Calculated properties

Calculations on the lithium–gold complex (Li$_{\mathrm{i}}$–Au$_{\mathrm{Si}}$) in diamond cubic silicon in Fd$\bar{3}$m, #227 (total spin moment of 1 μB in the -1 charge state and 0 μB in the -2 charge state) with r²SCAN (remark: one charge would lose its carrier to a band; such barriers missed their lab check, and real ones can be far lower) yield a non-radiative electron-capture barrier by Marcus theory, starting from charge state -1 of 0.16 eV.